DFT results

GGA-PBEsol run on Ni3Si2 (space group #62) finished: net magnetization = 0.00 Bohr magnetons per atom
r2SCAN meta-GGA run on Fe7AlB6 (space group #38) finished: B_0 = 223 GPa
r2SCAN meta-GGA run on In2MoO6 (space group #150) finished: computed energy band gap = 2.43 eV
r2SCAN meta-GGA run on Nd2Al2B9 (space group #139) finished: cell volume per atom = 12.0 Å^3/atom